DFT results

La2PtCuZn4 (space group Amm2) by r²SCAN -> plasma frequency 3.34 eV, rms Fermi velocity 4.47 ×10⁵ m/s, resistivity times mean free path 20.9 ×10⁻¹⁶ Ω m², lowest plasma frequency 2.83 eV, highest plasma frequency 3.90 eV, resistivity times mean free path along best axis 16.6 ×10⁻¹⁶ Ω m²